{"compound": "α-cristobalite SiO2(101) with single silanols (one OH per surface Si) at 4.9 per nm²", "system": "reaction O-As(OEt)2* + Sb(SiMe3)3 → O-As(OEt)(Sb(SiMe3)2)* + SiMe3(OEt) (ligand swap with a co-reactant; following O-H* + As(OEt)3 → O-As(OEt)2* + EtOH; the grafted As is bonded to one O of the surface), surface cell area 1.63 nm²", "method": "HSE06-D3(BJ)//r2SCAN+rVV10", "remark": "not checked against measurements", "activation barrier (from the adsorbed state) [eV]": 1.79, "transition-state energy (relative to the separated reactants) [eV]": 0.71, "reverse barrier (from the adsorbed products) [eV]": 2.10, "overall barrier (largest rise from any state to a later one, desorption included) [eV]": 1.79}
{"compound": "Ge(111) surface with each topmost Ge atom bonded to one H atom", "system": "etch step (*Ge)GeH(OH)2 + HF(g) → *GeH + GeHF(OH)2(g) (HF breaking the last Ge-Ge back bond), 1.25 nm² supercell", "method": "HSE06-D3(BJ)//r2SCAN+rVV10", "remark": "r2SCAN+rVV10 missed its lab check on barriers", "activation barrier (from the adsorbed state) [eV]": 2.03, "transition-state energy (relative to the separated reactants) [eV]": 1.53, "reverse barrier (from the adsorbed products) [eV]": 1.68}